cubic Hf₂MoPd in Fm-3m; PET-MAD-S 1.6 (machine-learned potential) (remark: without LO-TO splitting); top zone-centre optical mode: 181 cm⁻¹